Simulation summary

Within HSE06-D3(BJ)//r2SCAN+rVV10, the reaction Ga* + 3 F* + 3 SiH4(g) → Ga vacancy + GaH3(g) + 3 SiH3F(g) at a top Ga atom (originally bonded to 5 F) on fivefold-coordinated site on GaF$_{3}$(01$\bar{1}$2) (2.01 nm² cell) (remark: r2SCAN+rVV10 missed its lab check on which materials etch) is found to have an overall reaction energy per atom removed of 2.75 eV.